Simulation summary

Cr3Ti3Nb2O16 (P1) by r2SCAN+U => electrons per atom (filled shells, Cr 3d) 4.0, band centre from the valence band top (filled shells, Cr 3d) -2.58 eV, electrons per atom (filled shells, Ti 3d) 1.9, band centre from the valence band top (filled shells, Ti 3d) -4.08 eV, electrons per atom (filled shells, Nb 4d) 2.5, band centre from the valence band top (filled shells, Nb 4d) -4.73 eV
Sc2HfGe2 (P4/mbm) by r²SCAN => mean Bader charge (Sc) 1.48 e, mean Bader charge (Hf) 0.68 e, mean Bader charge (Ge) -1.82 e
MgIr4B4 (P42/nmc) by r²SCAN => electrons per atom (filled shells, Ir 5d) 7.9, band centre from the Fermi level (filled shells, Ir 5d) -4.22 eV, electrons per atom (filled shells, B 2p) 2.6, band centre from the Fermi level (filled shells, B 2p) -5.79 eV
Ba2Pd6AsP (R-3m) by r²SCAN => shear modulus 28.1 GPa, Young's modulus 76.9 GPa, Poisson ratio 0.37, density 8.06 g/cm³, hydrostatic bulk modulus 96.4 GPa, universal anisotropy index 0.76
Tl2BiFeO6 (C2/c) by r2SCAN+U => electrons per atom (filled shells, Bi 6p) 1.4, band centre from the valence band top (filled shells, Bi 6p) -3.48 eV, electrons per atom (filled shells, Fe 3d) 5.6, band centre from the valence band top (filled shells, Fe 3d) -5.84 eV, electrons per atom (filled shells, O 2p) 5.0, band centre from the valence band top (filled shells, O 2p) -2.47 eV
cobalt tellurite (Pnma) by HSE => computed least direct gap 3.87 eV, computed band gap with spin-orbit coupling 3.82 eV
Y6SnAs3S2 (C2/m) by r²SCAN => interband ε2 (3 eV) 8.9, interband ε2 (5 eV) 7.9
V3W13 (Amm2) by r²SCAN => states at the Fermi level per eV per atom of its element (V 3d) 0.49, states at the Fermi level per eV per atom of its element (W 5d) 0.24
AuCrGeSe3 (Cmcm) by r2SCAN shifted to the HSE06 gap => refractive index at 589 nm (along a) 4.84, refractive index at 589 nm (along b) 4.56, refractive index at 589 nm (along c) 5.05
La2Ni2ZnGa3 (Cmmm) by r²SCAN (remark: metallic, and in good metals electrons carry most of the heat) => bulk over shear modulus 2.22, longitudinal sound speed 4.47 km/s, transverse sound speed 2.37 km/s, mean sound speed 2.65 km/s, Debye temperature 293 K, minimum lattice thermal conductivity 0.70 W/(m K)
C10H11NO8Zn (P21) by r2SCAN with spin–orbit coupling => r2SCAN gap with the coupling 2.84 eV
CrPd5As (P4/mmm) by r²SCAN => quadrupole coupling size (As) 13.2 MHz, highest NQR line (As) 6.60 MHz
Bi2AlSe4Br (C2/m) by r2SCAN+rVV10 => field gradient Vzz (Bi) -17.2 ×10²¹ V/m², field gradient's asymmetry (Bi) 0.62, quadrupole coupling size (Bi) 176 MHz, highest NQR line (Bi) 28.3 MHz, field gradient Vzz (Al) -1.46 ×10²¹ V/m², field gradient's asymmetry (Al) 0.39
TlCoSbCl6 (P312) by r2SCAN+U+rVV10 shifted to the HSE06 gap => onset of direct absorption at 1 per μm 3.42 eV, computed onset above band gap 0.21 eV, onset of direct absorption at 10 per μm 4.47 eV, direct absorption at 589 nm 0.00 per μm, efficiency of an ideal solar cell 0.5 μm thick by direct absorption 1.1 %
Ag3TeI (R3) by r2SCAN+rVV10 => volume 26.2 Å³ per atom
C16H11N2OP (P-1) by r2SCAN+rVV10 shifted to the HSE06 gap => refractive index at 589 nm (at 21° from a) 1.71, refractive index at 589 nm (at 42° from c) 1.94, refractive index at 589 nm (at 48° from c) 2.08
Sr2ScAlO5 (Cmc21) by r²SCAN => mean Bader charge (Sr) 1.59 e, mean Bader charge (Sc) 2.03 e, mean Bader charge (Al) 2.54 e, mean Bader charge (O) -1.55 e
MgIn15Sn4 (P4/mmm) by r²SCAN => formation energy 0.04 eV per atom
BiSbTeO6 (P-31c) by r2SCAN shifted to the HSE06 gap => computed onset above band gap 0.09 eV, onset of direct absorption at 10 per μm 3.07 eV, direct absorption at 589 nm 0.00 per μm, efficiency of an ideal solar cell 0.5 μm thick by direct absorption 13.3 %
MgZrMn4 (F-43m) by r²SCAN => net magnetic moment 0.00 μB per atom
Cs2CrCl4F2 (C2/m) by r2SCAN+U+rVV10 => mean electron effective mass 9.80 electron masses
La3Co7B2 (C2/m) by r²SCAN => log moment slope with log volume 2.91, hydrostatic bulk modulus 101 GPa
Y3NiPd2 (P4/mmm) by r²SCAN => unscreened plasma energy of free electrons 5.98 eV, lowest plasmon 11.41 eV, plasmonic quality −ε1/ε2 at 633 nm 0.51, sunlight absorbed by an opaque piece 40 %, daylight through a 10 nm film 45 %, width of hyperbolic range 0.00 eV
Cs3K2PuF9 (P-3m1) by HSE => computed band gap 3.98 eV